compound	space group	case	functional	remark	result
clean MgO(100) after replacing O with 2 Cl at 0.7 nm⁻²	-	recoil ejection of MgCl from the surface, single trajectory, E_recoil = 15.18 eV, MgCl with its bridging ligands kicked collectively along the outward normal, 4 Mg–O + 3 Cl–Mg bonds to the surface, Mg depth 2.45 Å below the top atom, cell area 1.41 nm², 0 K	r2SCAN molecular dynamics	-	Δr_max of the slab atoms as the ejected MgCl comes clear 0.79 Å
gaseous NbCl5(PMe3)	-	name: pentachloro(trimethylphosphine)niobium	binary-encounter-Bethe (BEB) theory on G0W0 levels//ωB97X-D3(BJ)	not checked against measurements	total cross section for ionization by electron impact at 10 eV 0.0298 Å²; total cross section for ionization by electron impact at 12 eV 1.10 Å²; total cross section for ionization by electron impact at 15 eV 5.60 Å²; total cross section for ionization by electron impact at 20 eV 14.4 Å²; total cross section for ionization by electron impact at 30 eV 25.9 Å²; total cross section for ionization by electron impact at 50 eV 34.4 Å²
cubic yttria	-	aluminum–vacancy complex (Al_Y–V_O), charge +2, C1 symmetry, local vibrational mode: the 2nd highest of 3, mostly of atoms other than the defect's Al	r2SCAN	its lab check passed, but had no case like this; the structure may be metastable in r2SCAN; may lie within the host's longitudinal optical band	harmonic wavenumber shift Δν for ¹⁸O-for-¹⁶O substitution at one oxygen atom 1.83 Å from the defect's aluminum -14.9 cm⁻¹
amorphous In-Ga oxide (In:Ga = 1:1)	-	O atom (bonded to 2 In and 1 Ga; 2.95 Å from the defect) at an O vacancy (charge +2; the missing O was bonded to 3 In and 1 Ga; nearest metals In at 2.1 Å, Ga at 2.2 Å, In at 2.3 Å, In at 2.6 Å and Ga at 3.4 Å)	r2SCAN	not checked against measurements; a learned potential made the glass; without the cell's charged background, about 0.2 eV higher per unit of positive charge; with the core hole its sign may differ	ΔEB(O 1s, initial state) with respect to the pristine-film O average 0.26 eV; initial-state oxygen 1s core-electron binding energy minus that of the same atom without the defect 0.43 eV
H* + Ni(C2H5)Cl* → C2H6* + NiCl* on Al-terminated Ni2Al3(10-11)	-	-	rev-vdW-DF2	this method missed its lab check; the saddle is only one stage's, and another may be higher; DFT didn't follow the whole path	activation barrier from reactants adsorbed at infinite separation 0.95 eV
F occupying the oxygen site in amorphous 1:1:2 In-Ga-Zn oxide	-	O site coordinated by one Ga (1.92 Å), two Zn (1.94, 2.03 Å) and one In (2.20 Å) in the pristine host	HSE06	a learned potential made the glass; not checked against measurements; one site in one model	Fermi level, counted upwards from the conduction band minimum, at which the ion takes two electrons and parts into a neutral O vacancy and a distant ion (charge +1) 0.48 eV
periodic bulk crystal of GaF3	R-3c	etch reaction GaF3(s) + CO(g) → GaF3(CO)(g)	rev-vdW-DF2//r2SCAN+rVV10	only r2SCAN+rVV10 has a lab check's verdict	overall reaction energy per atom removed 1.72 eV
Sn at the coincidence interface of Cu(001) with TiN(001)	-	one solute atom per 0.83 nm², matched at 13:9 surface cells, rotated by 33.7°, TiN strained by 1.5% and 1.5%	PBEsol	not checked against measurements; an idealized interface, with no sites tried inside the TiN	ΔE_seg for the most stable segregation site, bulk Cu substitutional reference (negative = attractive) -0.81 eV
Ga-Zn-O in the amorphous phase (Ga:Zn at. ratio 1:1)	-	Zn atom (bonded to 4 O; 3.79 Å from the defect) at interstitial H (charge +1; as a hydroxyl; nearest metals Zn at 2.2 Å, Ga at 2.3 Å, Zn at 2.4 Å, Zn at 2.6 Å and Ga at 2.6 Å)	LAK on r2SCAN geometries	such values missed their lab check; a learned potential made the glass	⁶⁷Zn quadrupole coupling C_Q (eQV_zz/h) 13.7 MHz
a-InGaZnO (In:Ga:Zn = 1:2:1)	-	Ga atom (bonded to 4 O; 3.70 Å from the defect) at an O vacancy holding one H (charge -1; as H on metal; the missing O was bonded to 1 In, 1 Ga and 1 Zn; nearest metals In at 1.6 Å, Zn at 1.9 Å, Ga at 2.1 Å, Ga at 3.1 Å and Ga at 3.3 Å)	HSE06 on r2SCAN geometries	such values missed their lab check; a learned potential made the glass; it may ionize in a larger cell; metals trap two of the electrons, and in HSE06 such forms are almost never as stable as charge +1; includes a lasting rearrangement of the glass	⁷¹Ga quadrupole coupling C_Q (eQV_zz/h) 15.8 MHz
corundum-type gallium(III) oxide	-	carbon at the oxygen position, charge state -1, 1 unpaired electron	HSE06	-	on-site force constant of C along the softest direction 10.0 eV/Å²; intermediate principal on-site spring constant k_mid of carbon 21.5 eV/Å²; on-site spring constant k_max of carbon in the direction of greatest stiffness 27.4 eV/Å²
bare rutile SnO2(110)	-	ordered monolayer of the thiol C6HF5S (R-SH → RS* + H*, R = pentafluorophenyl, H* on a surface anion), 3.11 molecules per nm², 2 per cell	r2SCAN+rVV10 on rev-vdW-DF2 geometries	not checked against measurements; sensitive to the slab's thickness	per-molecule reaction energy ΔEr (from the uncoated surface and gaseous reactant, ΔEr < 0 favorable) -2.35 eV